According to r²SCAN, the (100) full-Heusler SnTiNi2 surface (top layer a half layer of Ni, then TiSn) has a surface relaxation Δz of the outer Ni atoms (relative to the slab center, outward positive) of -0.31 Å.

At the r²SCAN level, the (010) Hf3C2N surface (Immm) (top layer Hf3C2N, then Hf3C2N) shows a scalar surface stress ½ Tr f (positive if tensile) of 3.1 N/m.

According to r2SCAN+rVV10, the (110) KB5O7(OH)2·H2O surface (P21/c) (top layer H, then BO) has an occupied surface-state energy relative to the VBM of 0.59 eV, a bulk CBM minus lowest unoccupied surface-state energy of 0.21 eV and a scalar surface stress ½ Tr f (positive if tensile) of 0.1 N/m.

According to r2SCAN+U, the (01-12) surface plane of mikasaite (ferric sulfate) (top layer a half layer of O, then O, from the bulk band edges) has a conduction band minimum below the vacuum level of 6.53 eV.

According to r2SCAN with HSE06 band edges, Se on S's site in Li4P2S6 (P-3m1) (site 6i at 0.23 0.77 0.24) (remark: further charges may be stable) has a number of singly occupied orbitals in the +1 charge state of 1 and a number of singly occupied orbitals in the 0 charge state of 0.00.

According to HSE06, the (31-2) MgBi2O4 surface (C2/m) (top layer Bi, then O, from the bulk band edges) has a conduction band minimum below the vacuum level of 2.64 eV.

According to r²SCAN, the (310) surface of Ti5Te4 (I4/m) (ending in Te over Ti, Te and Ti) has a scalar surface stress ½ Tr f (positive if tensile) of -0.2 N/m.

At the r²SCAN level, the (010) PdMg11Y surface (C2/m) (top layer a half layer of Mg, then 2 Mg and 2 Mg) shows a surface energy of 0.85 J/m2.

According to r2SCAN+rVV10, As2TeSe2 (R3m) has an exfoliation energy of 22.7 meV/Å², an energy per atom required to isolate a layer from the bulk of 59 meV/atom, a vacuum level difference between the two sides of the monolayer of 0.65 eV and a monolayer thickness between outermost atomic centers of 6.51 Å.

According to r2SCAN+rVV10, the (001) In4AuS3 surface (Pmmn) (top layer 2 S, then 2 In) has a work function of 4.53 eV.

At the HSE06 level, As on Ga's site next to Te on As's site in zinc-blende GaAs (F-43m) shows a magnetic moment (q = +1) of 0 μ_B and a magnetic moment (q = 0) of 1 μ_B.

According to r2SCAN+rVV10, YS2H2Cl (P21/m) has an enthalpy of formation of -1.36 eV atom⁻¹.

According to r²SCAN, paired Pt-on-Ti and Ti-on-Pt antisites in Pt8Ti (I4/mmm) (charge: 0) has a swap energy ΔE_swap for two nearby atoms of 1.36 eV.

According to HSE06, a vacancy on the Al sublattice in gahnite (zinc aluminate) has an emission FWHM at 300 K for electron capture in charge state -2 of 0.73 eV.

According to r2SCAN with HSE06 band edges, an interstitial H atom in scheelite-type potassium pertechnetate has an emission bandwidth at 300 K for hole capture by a center of charge 0 of 0.64 eV.

According to r2SCAN+rVV10 with HSE06 band edges, a vacancy on the W sublattice in MoW2Se2S4 (P-6m2) (in the growth that favours it most) (remark: further charges may be stable) has a formation energy in the 0 charge state with the Fermi level at the valence band maximum of 4.66 eV, a formation energy in the -1 charge state with the Fermi level at the valence band maximum of 5.01 eV, a formation energy in the -2 charge state with the Fermi level at the valence band maximum of 5.95 eV and a formation energy in the -3 charge state with the Fermi level at the valence band maximum of 6.80 eV.